Calculated properties

crystal & system & theory & net spin on the atom (in its Voronoi cell) [electrons] \\
\hline
m-HfO2 & (Ba_{Hf} + W_{Hf}) complex, charge -1, spin 1/2, about C1 symmetry, nucleus: O with 1 W at 2.11 Å and 3 Hf at 2.20 to 2.30 Å, 2.11 Å from the atom with the most spin & r²SCAN on HSE06 geometries & 0.047 \\
3C-SiC & Cu_{Si}, 3C polytype, charge 0, spin 3/2, about Td symmetry, nucleus: Si with 4 C at 1.89 Å, 5.34 Å from the atom with the most spin, mean of 12 alike & r²SCAN on HSE06 geometries & -0.001 \\